DFT results

- PtPd3Au2(110) slab (P4/mmm, No. 123), d_slab = 11.9 Å: DFT (PBEsol) work function 5.41 eV